Calculated properties

Compound  Space group  Case  Functional  Remark  Result
CaYIrRh3  No. 160  sheared by +2.4% between the [0001] and [1-100] axes  CHGNet 0.3.0 (machine-learned potential)  -  E_strain 1.280 meV per atom; shearing stress (τ) 0.945 GPa
Y2Ge2O7  C2/m  -  DFT-LDA  doubtful: it includes the strain energy of another functional's geometry  ΔHf -2.92 eV atom⁻¹
Cu2ZnZrSe4  I-42m  -  DFT (r2SCAN)  doubtful  orientationally averaged effective hole mass (harmonic average) 1.907 mₑ
BaSrTiNbO6  No. 216  -  MACE-MPA-0 (machine-learned potential)  -  speed of sound (longitudinal, polycrystalline) 7.000 km/s; aggregate shear-wave velocity VS 3.940 km/s; Debye temperature from elastic constants 549.8 K
Y3AuZn2  P-3m1  -  DFT (PBEsol)  -  volume 22.0 Å^3/atom
Ag3AuTeSe  No. 146  under biaxial strain of +1.6% in the (0001) plane  DFT (PBEsol)  without LO-TO splitting  highest optical phonon frequency at Γ 199 cm⁻¹
BaAg3Ga  No. 107  -  hybrid DFT (HSE06)  -  volume 24.8 Å^3/atom
MnCo2Sn  No. 225  sheared by +2.25% between the [110] and [001] axes  PBEsol+DMFT  -  largest paramagnetic-state d-shell local moment at long times 3.558 μ_B; largest equal-time local magnetic moment of any d shell 3.707 μ_B